Computed values

an isolated slab with 8 metal-atom layers built from bulk ferroelectric Pca21 Hf0.5Zr0.5O2 in the (110) orientation (polar c axis, alternating Hf and Zr planes, under +3% biaxial strain, clean surfaces) was studied in r²SCAN+rVV10 (remark: not checked against measurements), where its effective coordination number (ECoN) of cation layer 1, counted from the surface (average of the two surfaces) equals 5.1, its effective coordination number (ECoN) of cation layer 2, counted from the surface (average of the two surfaces) equals 6.3, its effective coordination number (ECoN) of cation layer 3, counted from the surface (average of the two surfaces) equals 6.7 and its effective coordination number (ECoN) of cation layer 4, counted from the surface (average of the two surfaces) equals 6.6.